Within PBEsol, a single Rh adatom at a B-type step on Rh(111) with Sb in every other edge site (remark: the same calculation in r2SCAN+rVV10 missed its lab check on metal adatoms; the added element's arrangement is assumed; one such structure, met by chance) is found to have an adsorption energy relative to the gas-phase atom after incorporation into or restructuring of the surface of -6.574 eV.
a single Ru adatom on Cu(100) with Ag in a quarter of its top layer was studied in r2SCAN+rVV10 (remark: this method missed its lab check on metal adatoms; the added element's arrangement is assumed; one such structure, met by chance), where its adsorption energy relative to the gas-phase atom after incorporation into or restructuring of the surface equals -4.687 eV.
Within r2SCAN+rVV10, an Ir self-adatom on Ir(111) with 25 at.% Bi in the outermost layer (remark: this method missed its lab check on metal adatoms; the added element's arrangement is assumed; one such structure, met by chance) is found to have an adsorption energy relative to the gas-phase atom after incorporation into or restructuring of the surface of -8.826 eV.